We ran RPBE//rev-vdW-DF2 on the surface reaction Ru(CH$_{2}$CHCH$_{2}$)(CH$_{2}$CHCH)_ads → Ru(CH$_{2}$CHCH$_{2}$)_ads + CH$_{2}$CHCH_ads over Ru(0001) and found that its barrier height from the adsorbed reactant to the transition state is 0.17 eV.

We ran optB88-vdW//rev-vdW-DF2 on the surface reaction MoO(CH$_{2}$CHCH$_{2}$)_ads → MoO_ads + CH$_{2}$CHCH$_{2}$_ads over Mo(321) (remark: the same calculation in rev-vdW-DF2 missed its lab check) and found that its barrier height from the adsorbed reactant to the transition state is 0.50 eV.